[optB88-vdW] C₅H₈S₃ (C2/c, monoclinic): hole effective mass (harmonic mean over directions) = 3.289 m0
[r2SCAN+rVV10] C₃₄H₁₆ (P2₁/c, monoclinic), -2.25% biaxial strain in (001), no Poisson relaxation: hole effective mass (harmonic mean over directions) = 2.128 m0, E_strain = 1.225 meV atom⁻¹, direction-averaged in-plane stress σ_ip (positive for tension) = -1.093 GPa
[GGA-PBEsol] CdZn₅Se₄Te₂ (P31m, trigonal), using the MgZn₅Se₄Te₂ cell parameters: hole effective mass (harmonic mean over directions) = 0.227 m0
[GGA-PBEsol] RbNaPb2P2 (P3m1): hole effective mass (harmonic mean over directions) = 0.424 m0, VRH shear modulus G = 14.43 GPa, VRH-averaged elastic modulus E = 36.29 GPa, elastic stiffness c11 = 55.15 GPa, elastic stiffness c12 = 15.83 GPa
[LDA] Li₂GeBr₄ (I4/mmm, tetragonal): hole effective mass (harmonic mean over directions) = 0.155 m0
[r²SCAN] Sn2HgC3N6 (C2/m): hole effective mass (harmonic mean over directions) = 0.901 m0
[GGA-PBEsol] orthorhombic BaCu₂Se₂, +3% biaxial strain parallel to (001): hole effective mass (harmonic mean over directions) = 0.284 m0, median energy of optical transitions = 3.567 eV, E_strain = 12.13 meV atom⁻¹, direction-averaged in-plane stress σ_ip (positive for tension) = 2.937 GPa
[GGA-PBEsol] Cd₄SnSiO₈ (P2/m, monoclinic), at a pressure of 3 GPa (remark: doubtful): hole effective mass (harmonic mean over directions) = 4.829 m0